Simulation summary

With r2SCAN ΔSCF, we obtain for Pt on Mg's site in MgO (Fm-3m) (charge -2, atom: Mg with 4 O at 1.98 to 2.17 Å and 1 Pt at 2.34 Å, 2.3 Å from the defect) (remark: such values missed their lab check, which had only other elements; the frozen core may make Mg's shifts 10 to 20% too large) a Mg 2p core-electron binding energy shift (ΔCEBE) relative to the pristine lattice of -1.29 eV, a Mg 2p initial-state CLS vs. defect-free bulk of -0.91 eV and a final-state contribution to the Mg 2p core-level shift relative to the perfect crystal of -0.38 eV.